First-principles data

DFT-r2SCAN run on CCeMn2Si2 in P4/mmm, element: C finished: mean screening shift of C 1s = -1.60 eV